* CaPt7Sb2P2 [I4/mmm], neutral Sb-on-Pt antisite defect (6-fold site), 24 atoms per supercell: r²SCAN+SOC (remark: doubtful: the average over energy may be far from the value at the Fermi level itself, and can even change the other way) D(E) averaged from about 0.4 eV below to about 0.4 eV above EF 0.351 states/eV per atom
* β-Ti3Au, Mn on the Ti site, 1 in every 24 substituted: HISS spin polarization near the Fermi level -5.49 %, total magnetization of the cell 4.477 Bohr magnetons, maximum spin magnetic moment on a single atom 4.208 Bohr magnetons
* CoCu3Al5 [C2], Hg substituting for Al (next to 4 Cu), 1 in 20: r2SCAN D(E) averaged from about 0.4 eV below to about 0.4 eV above EF 0.390 states/eV per atom, spin polarization near the Fermi level -18.28 %, total magnetization of the cell 6.171 Bohr magnetons, maximum spin magnetic moment on a single atom 1.760 Bohr magnetons
* ZnAlPS, (11-20) film, about 13 Å thick (on the ordered crystal's own axes), with Sb for the outermost P: LDA theoretical minimum direct band gap 1.712 eV
* TiVW4N6 [Pm], S on the N site (site 4 of 6), 1 in every 12 substituted: r2SCAN cell length a 5.761 angstrom, b 2.840 angstrom, unit-cell edge length c 7.610 angstrom, mean distance between the dopant and its 6 nearest neighbours 2.288 angstrom, ΔV/V (per-atom volumes) 3.890 %
* KCuBi2S4 [P21], Cd on the Cu site, 1 in every 4 substituted: LDA theoretical largest spacing between adjacent energy levels near the Fermi level 0.568 eV, theoretical highest occupied to lowest unoccupied eigenvalue gap 0.000 eV
* TiPt4Se5Te5 [P3m1], Br on the Te site (site 2 of 5), 1 in every 15 substituted: r2SCAN (remark: doubtful: it includes the strain energy of another functional's geometry) energy of substitution 0.28 eV
* ordered Mg0.2Cd0.8Se0.2Te0.8(010) slab [Cm], 9.1-Å-thick slab: TM EA 3.75 eV